DFT results

When CaMg2Bi2 (#164) (uniaxially strained by +0.5% along [1-100]) is calculated with GGA-PBEsol, the energy relative to the unstrained cell is 0.126 meV/atom and the uniaxial stress, positive in tension is 0.293 GPa.

When InGa5N6 (#8) (+3% axial strain along [100] at fixed cross-section) is calculated with GFN1-xTB (tight binding), the energy relative to the unstrained cell is 6.059 meV/atom and the uniaxial stress, positive in tension is 4.662 GPa.

We ran bond-order (force field) on ordered CdSe0.5Te0.5 (#156) (biaxially strained by +3% in the (0001) plane, cell otherwise fixed) (remark: without LO-TO splitting) and found that its highest zone-center phonon frequency is 200 cm⁻¹.

When CaZnO2 (#115) (under biaxial strain of -0.75% in the (001) plane) is calculated with MACE-MPA-0+D3(BJ) (machine-learned potential) (remark: without LO-TO splitting), the highest zone-center phonon frequency is 474 cm⁻¹.

When Ag2I3 (R-3c) is calculated with GFN1-xTB (tight binding) (remark: without LO-TO splitting), the highest zone-center phonon frequency is 148 cm⁻¹.

When dhcp aluminum (#194) is calculated with LDA (VWN), the density of states within about 0.2 eV of the Fermi level is 0.408 states/eV per atom.

When La3Cr2Ga7 (#65) is calculated with GGA-PBE, the formation energy is -0.34 eV per atom.

We ran WC on Sc5GaN6 (#164) (remark: doubtful: it includes the strain energy of another functional's geometry) and found that its formation energy is -1.77 eV per atom.